Computed values

hybrid DFT (HSE06) predicts that Y2CTe (P63/mmc) has a mass density of 5.93 g/cm^3 and an energy relative to the most stable decomposition products of -36 meV atom⁻¹.
r²SCANh predicts that SrTa6O16 (Cm) has a calculated minimum direct band gap of 4.53 eV, a calculated band gap with SOC of 3.77 eV, a mass density of 8.06 g/cm^3 and an energy relative to the most stable decomposition products of 14 meV atom⁻¹.
hybrid DFT (HSE06) gives NaLa5Te8 (I-4) a mean atomic volume of 32 Å³ per atom.
hybrid DFT (HSE06) predicts that La3ScO6 (R-3) has a calculated minimum direct band gap of 5.63 eV, a calculated band gap with SOC of 5.62 eV, a mass density of 5.64 g/cm^3 and an energy relative to the most stable decomposition products of 32 meV atom⁻¹.
anisotropic Eliashberg theory in r²SCAN predicts that HfNb5C4 (C2/m) has an anisotropic Eliashberg T_c (r2SCAN) of 0.3 K.
DFT (r2SCAN) predicts that CuGaGeS4 (I-4) has an enthalpy of formation of -0.6 eV per atom.
hybrid DFT (HSE06) gives RbV(HPO3)2 (Cmc21) a κ-weighted median phonon MFP (HSE06, BTE, 300 K) of 6.9 nm and a four-phonon scattering fraction for heat-carrying phonons at room temperature (BTE, HSE06) of 21.0 %.
r²SCAN+rVV10 predicts that the (01-18) face of CdInAsS (R3m) has a surface formation energy of 0.6 J/m².